Simulation summary

Crystal & System & Method & Remark & Result \\
\hline
one chlorine atom on defect-free free-standing single-layer hexagonal BN & in the landing configuration & r²SCAN+rVV10 & within the noise & harmonic wavenumber of the guest with the sheet held still (2nd highest mode) 61 cm-1; harmonic wavenumber of the guest with the sheet held still (3rd highest mode) 45 cm-1 \\
one NO molecule on free-standing monolayer h-BN with a triangular nine-atom hole (six B and three N) whose 9 rim atoms each carry one H & at the saddle point for passage through the sheet & r²SCAN+rVV10 & within the noise & harmonic wavenumber of the guest with the sheet held still (3rd highest mode) 90 cm-1; harmonic wavenumber of the guest with the sheet held still (4th highest mode) 29 cm-1; harmonic wavenumber of the guest with the sheet held still (5th highest mode, negative if imaginary) -54 cm-1 \\
single selenium atom on a suspended single-layer 1H-WS$_2$ membrane with one sulfur atom missing from its upper side & at the saddle point for passage through the sheet & r²SCAN+rVV10 & bonds of the sheet break open; the guest pulls one of the sheet's atoms from its place & harmonic wavenumber of the guest with the sheet held still (highest mode) 337 cm-1; harmonic wavenumber of the guest with the sheet held still (2nd highest mode) 300 cm-1 \\
one argon atom on defect-free free-standing single-layer hexagonal BN & at the saddle point for passage through the sheet & r²SCAN+rVV10 & bonds of the sheet break open & harmonic wavenumber of the guest with the sheet held still (highest mode) 389 cm-1; harmonic wavenumber of the guest with the sheet held still (2nd highest mode) 260 cm-1; imaginary wavenumber along the path with the sheet held still 105 cm-1 \\
single Br atom interacting with a free-standing graphene sheet with one C vacancy & in the landing configuration & r²SCAN+rVV10 & within the noise & harmonic wavenumber of the guest with the sheet held still (3rd highest mode) 88 cm-1 \\
one O atom on free-standing monolayer 1H-MoS2 with O in place of one S of the upper face & where it lands from above & r²SCAN+rVV10 & - & harmonic wavenumber of the guest with the sheet held still (highest mode) 912 cm-1; harmonic wavenumber of the guest with the sheet held still (2nd highest mode) 204 cm-1; harmonic wavenumber of the guest with the sheet held still (3rd highest mode) 196 cm-1 \\
isolated Se atom on suspended monolayer h-BN with one B monovacancy & in the landing configuration & r²SCAN+rVV10 & - & harmonic wavenumber of the guest with the sheet held still (highest mode) 303 cm-1; harmonic wavenumber of the guest with the sheet held still (2nd highest mode) 283 cm-1; harmonic wavenumber of the guest with the sheet held still (3rd highest mode) 200 cm-1 \\
one Ne atom on free-standing monolayer 1H-MoS2 with one S vacancy in the upper face & at the transition state for passing through & r²SCAN+rVV10 & - & harmonic wavenumber of the guest with the sheet held still (highest mode) 508 cm-1; harmonic wavenumber of the guest with the sheet held still (2nd highest mode) 499 cm-1 \\
one H atom on free-standing monolayer h-BN with a four-atom hole (one N and its three neighbours) whose 6 rim atoms are replaced by O & in the landing configuration & r²SCAN+rVV10 & within the noise & harmonic wavenumber of the guest with the sheet held still (highest mode) 146 cm-1; harmonic wavenumber of the guest with the sheet held still (2nd highest mode) 81 cm-1; harmonic wavenumber of the guest with the sheet held still (3rd highest mode, negative if imaginary) -107 cm-1 \\
one Cl$_2$ molecule on free-standing single-layer graphene with one N-substituted nanopore (six C atoms of one ring removed, 6 edge C → N) & at the saddle point for passage through the sheet & r²SCAN+rVV10 & - & harmonic wavenumber of the guest with the sheet held still (highest mode) 564 cm-1; harmonic wavenumber of the guest with the sheet held still (2nd highest mode) 224 cm-1; harmonic wavenumber of the guest with the sheet held still (3rd highest mode) 208 cm-1; imaginary wavenumber along the path with the sheet held still 114 cm-1 \\
isolated H$_2$S molecule on defect-free, free-standing hexagonal bilayer SiO$_2$ & at the saddle point for passage through the sheet & r²SCAN+rVV10 & - & harmonic wavenumber of the guest with the sheet held still (7th highest mode) 287 cm-1; harmonic wavenumber of the guest with the sheet held still (8th highest mode) 271 cm-1; imaginary wavenumber along the path with the sheet held still 171 cm-1 \\
one He atom on free-standing graphene with a ten-atom hole (two fused rings) whose 8 rim atoms each carry one H & at the saddle point for passage through the sheet & r²SCAN+rVV10 & - & harmonic wavenumber of the guest with the sheet held still (highest mode) 261 cm-1; harmonic wavenumber of the guest with the sheet held still (2nd highest mode) 107 cm-1; imaginary wavenumber along the path with the sheet held still 108 cm-1 \\